{"compound": "tantalum indium carbide (Ta₇In₂C₆)", "space_group": "P3̄m1, No. 164", "method": "DFT (r2SCAN)", "shear modulus [GPa]": 146, "Young's modulus [GPa]": 360}
{"compound": "cubic titanium trialuminide", "method": "DFT-PBEsol", "shear modulus [GPa]": 75, "Young's modulus [GPa]": 183, "lab value": "TiAl3 (D0_22, I4/mmm): Young's modulus = 215.7 GPa; TiAl3 (tI8, I4/mmm): shear modulus = 93 GPa (polycrystal, average of single-crystal constants)"}
{"compound": "Y3BiO6", "space_group": "R-3", "method": "DFT (r2SCAN)", "shear modulus [GPa]": 55, "Young's modulus [GPa]": 141}
{"compound": "Al₃SbAs₂", "space_group": "Imm2, No. 44", "method": "r²SCAN+rVV10", "shear modulus [GPa]": 40, "Young's modulus [GPa]": 100}
{"compound": "ordered BeGe₀.₄Si₀.₆N₂", "space_group": "P2₁, No. 4", "method": "DFT (r2SCAN)", "shear modulus [GPa]": 177, "Young's modulus [GPa]": 422}
{"compound": "HgMnTeO6", "space_group": "P312", "method": "r²SCAN+U", "shear modulus [GPa]": 37, "Young's modulus [GPa]": 100}
{"compound": "gadolinium molybdenum oxide (Gd₂MoO₆)", "space_group": "C2/c, No. 15", "method": "DFT (r2SCAN)", "shear modulus [GPa]": 55, "Young's modulus [GPa]": 142}
{"compound": "potassium mercury arsenide (KHgAs)", "space_group": "P6₃/mmc, No. 194", "method": "r²SCAN+rVV10", "shear modulus [GPa]": 20, "Young's modulus [GPa]": 49}